Simulation summary

compound, symmetry, system, method, result
Hf, P63/mmc, "Ga migration by the vacancy mechanism, on Hf's site, paired with a vacancy of Hf", r2SCAN, magnetic moment of the gallium atom in the minimum-energy configuration 0 Bohr magnetons; ground-state relaxation volume -16.1 Å^3; shortest Ga-Hf distance in the lowest-energy state 3.03 Å
TaSi₂, P6₂22, interstitial Ga (Gaᵢ) diffusion, r2SCAN, magnetic moment of the gallium atom in the minimum-energy configuration 0 Bohr magnetons; ground-state relaxation volume 20.3 Å^3; shortest Ga-Si distance in the lowest-energy state 2.24 Å; shortest Ga-Ta distance in the lowest-energy state 2.52 Å